Simulation summary

According to r2SCAN+rVV10, a single Mo adatom on Cu(100) with Ta in a quarter of its top layer (remark: a lower site may have been missed; the added element's arrangement is assumed) has a distance to the nearest Cu atom (at the easiest hop's saddle) of 2.39 Å, a height above the clean surface's outermost atom (at the easiest hop's saddle) of 1.34 Å, a Bader charge (at the easiest hop's saddle) of -0.17 e and a magnitude of its Hirshfeld spin moment (at the easiest hop's saddle) of 0.00 μB.